{"formula": "near-interfacial In DB backed by one O and two As in the HfO2/InAs(001) heterostructure (In-terminated substrate)", "case": "0.3 Å into the InAs from interface 1, the upper cation-terminated (001) face of InAs against HfO2, total charge +1, reaction: In-H → bare In + H in a nearby bond", "xc": "r2SCAN + transition-state theory with a kT/h prefactor", "remark": "one path at one site in one model; the bonds that change differ from those named; not checked against measurements", "log10 of the ZPE-corrected reverse rate constant in s⁻¹ at 125 °C": 8.6, "log10 of the ZPE-corrected reverse rate constant in s⁻¹ at 400 °C": 10.6}